optB88-vdW//rev-vdW-DF2 predicts that the reaction Rh(CH2CHCH2)3* + O* → Rh(CH2CHCH2)2(CH2CHCH)* + OH* on Rh(111) (remark: the same calculation in rev-vdW-DF2 missed its lab check; a lower path, on which other bonds change too, may exist; the barrier may be far too high, as the path may not begin at the reactant's lowest pose) has an E_act vs. separately adsorbed reactants of 1.26 eV.

r²SCAN+rVV10//rev-vdW-DF2 predicts that HfNBr2* + H* → HfNBr* + HBr* on HfN(100) (Hf/N termination) (remark: the same calculation in rev-vdW-DF2 missed its lab check; freeing the products takes more than this barrier; a much lower path may exist; the path's real top is probably higher; only an estimate, as no saddle converged; a reactant or product has no intact minimum) has an E_act vs. separately adsorbed reactants of 3.34 eV.

RPBE//rev-vdW-DF2 predicts that the reaction Ru(C6H6)(chd)* + O* → Ru(C6H6)* + cyclo[CH(O)CH2CH2CHCHCH]* on Ru(10-15) precovered with 5.9 O per nm² (1.69 nm² cell, chd: 1,3-cyclohexadiene) (remark: the layer rearranges into a higher form than its reference, and a lower one may exist; an adsorbate's ring lies on the surface, and has nearly left its metal; the barrier may be far too high, as the path may not begin at the reactant's lowest pose; the search may have missed a lower arrangement of the layer; the barrier may be too low, as DFT didn't follow the whole path; a lower path may have been missed; DFT didn't follow the whole path) has an E_act vs. separately adsorbed reactants of 1.79 eV.

optB88-vdW//rev-vdW-DF2 predicts that the reaction hfac* + CH3OH* → Hhfac* + CH3O* on Ir(100) (Hhfac: hexafluoroacetylacetone (enol), hfac: hexafluoroacetylacetonate) (remark: the same calculation in rev-vdW-DF2 missed its lab check) has an E_act vs. separately adsorbed reactants of 0.38 eV.